Computed values

[ωB97X-D3(BJ)] gaseous Mo(cyclo[NSiH2NHSiH2])F5: μ = 6.85 D
[r²SCAN] V_O defect in amorphous In-Ga-Zn oxide, In/Ga/Zn = 1/2/1, mean over O sites whose first shell is 1 Ga + 2 Zn (remark: a learned potential made the glass; not checked against measurements): energy relative to the average O site, charge +2 = -0.02 eV